Computed values

With r2SCAN+rVV10, we obtain for RbYHf2O6 [P21/c] an energy of formation of -3.56 eV per atom.

Calculations on tetragonal Hf3Ge [I-4] with r2SCAN yield an energy of formation of -0.52 eV per atom.

Calculations on tetragonal ordered ZnTe0.8Se0.2 [I-4] with HSEsol yield an energy of formation of -0.63 eV per atom.

With r2SCAN+rVV10, we obtain for triclinic Bi12MoSb11Te36 [P1] an energy of formation of -0.17 eV per atom.

Calculations on monoclinic HfHg [P21/m] with r2SCAN yield an energy of formation of -0.09 eV per atom.

Calculations on rhombohedral ordered Hf0.5Zr0.5C [R-3m] with r2SCAN yield an energy of formation of -1.05 eV per atom.

With r2SCAN, we obtain for tetragonal Ta8SbSe [P4] an energy of formation of -0.16 eV per atom.

Calculations on monoclinic BaZr12C9O6 [C2/m] with r2SCAN yield an energy of formation of -1.87 eV per atom.

With r2SCAN, we obtain for monoclinic Pt2AuSe6 [C2/m] an energy of formation of -0.26 eV per atom.

Calculations on Ru2PS3 [P21] with PBEsol yield an energy of formation of -0.59 eV per atom.

Calculations on tetragonal BaAg2O2 [I41/amd] with r2SCAN+rVV10 yield an energy of formation of -1.30 eV per atom.

With r2SCAN, we obtain for monoclinic ordered In0.5Ga0.5W3Te3 [Pm] an energy of formation of -0.06 eV per atom.

Calculations on Th2CAs [P63/mmc] with r2SCAN+rVV10 yield an energy of formation of -0.94 eV per atom.

With r2SCAN, we obtain for rhombohedral MgSc6N7 [R-3] an energy of formation of -1.91 eV per atom.

With r2SCAN, we obtain for tetragonal FeIrAl2 [I4/mmm] an energy of formation of -0.67 eV per atom.

With HSEsol, we obtain for triclinic Tl3InSn3O12 [P-1] an energy of formation of -1.29 eV per atom.

Calculations on Li2CO3·H2O [P21/c] with HSE06+D3 yield an energy of formation of -1.69 eV per atom.

With r2SCAN+rVV10, we obtain for KMnO4 [Pnma] (no spin) an energy of formation of -1.60 eV per atom. Measurements on KMnO4 (Pnma) find a formation enthalpy of -837.2 kJ/mol (298.15 K).

Calculations on tetragonal YPd2P2 [I4/mmm] with r2SCAN yield an energy of formation of -1.02 eV per atom.

Calculations on tetragonal SrWO4 with HSEsol yield an energy of formation of -2.73 eV per atom. Experimentally, SrWO4 (I41/a) has a formation enthalpy of -398.3 kcal/mol (298 K).

Calculations on monoclinic Rb2SrB3CN2 [C2] with PBEsol yield an energy of formation of -0.62 eV per atom.

With r2SCAN+rVV10, we obtain for orthorhombic Cs2Cu2HgSeS2 [Cmcm] an energy of formation of -0.67 eV per atom.

With r2SCAN, we obtain for rhombohedral La2MgSnO6 [R-3] an energy of formation of -3.06 eV per atom.

Calculations on tetragonal Li2Al2GeTe6 [I-42d] with r2SCAN+rVV10 yield an energy of formation of -0.57 eV per atom.

Calculations on Ti3PtAu2BN2 [P-3m1] with r2SCAN yield an energy of formation of -1.16 eV per atom.

Calculations on orthorhombic ZrTaS4 [Pmc21] with rev-vdW-DF2 yield an energy of formation of -1.34 eV per atom.

Calculations on Na2Hf2As2O [I4/mmm] with r2SCAN yield an energy of formation of -1.39 eV per atom.

With r2SCAN, we obtain for LuHf2TiRu2Ir2 [R-3m] an energy of formation of -0.86 eV per atom.

Calculations on monoclinic CaMn(PO4)2 [C2/m] with r2SCAN+U yield an energy of formation of -2.59 eV per atom.

With r2SCAN+rVV10, we obtain for trigonal Mo3S8 [P3m1] an energy of formation of -0.77 eV per atom.

With r2SCAN, we obtain for AlGe3V8O16 [P-4m2] an energy of formation of -2.31 eV per atom.

With r2SCAN+rVV10, we obtain for rhombohedral KPb2BiSe2S2 [R-3m] an energy of formation of -0.80 eV per atom.